Computed values

rev-vdW-DF2 predicts that the reaction Hf(N(CH3)2)2(NH3)* → Hf(N(CH3)2)(NH3)* + N(CH3)2* on Hf/N-terminated HfN(100) (remark: this method puts whole depositions too far uphill; the program warned about an electronic state) has a ΔrE for separately adsorbed species of 1.14 eV.
r²SCAN+rVV10//rev-vdW-DF2 gives CH3CH2CH2* → CH3CH2CH* + H* on Ni(111) (remark: not checked against measurements) a ΔrE for separately adsorbed species of -0.18 eV.
RPBE//rev-vdW-DF2 gives the reaction of Al(CH3CH(CH2)CH3)3Cl* with Ta(CH3)3Cl* to form Al(CH3CH(CH2)CH3)2Cl* and Ta(CH3CH(CH2)CH3)(CH3)3Cl* on aluminum-terminated Al3Ta(110) (remark: this method puts whole depositions too far uphill; a pose with a barely broken bond is lower) a ΔrE for separately adsorbed species of 1.11 eV.
HSE06-D3(BJ)//r²SCAN+rVV10 predicts that the reaction O-[C8H11O2Si]* + HfCp(NMe2)3 → O-Hf(C5H5)(NMe2)2* + [C8H11O2Si]NMe2 (HfCp(NMe2)3 = (cyclopentadienyl)tris(dimethylamido)hafnium) at a full inhibitor layer of trimethoxy(phenyl)silane (bound by SiPh(OMe)3 + H* → SiC8H11O2* + CH4O; 2.1 per nm²), less one molecule per cell, on amorphous SiO2 with 4.1 OH/nm² (1.45 nm² cell) (remark: not checked against measurements; one patch of a glass that a learned potential made; the reference layer relaxed to a lower form; the slab has a lower form) has a reaction energy to the adsorbed products, relative to the separated reactants of 0.03 eV and an overall reaction energy, separated reactants to separated products of -0.05 eV.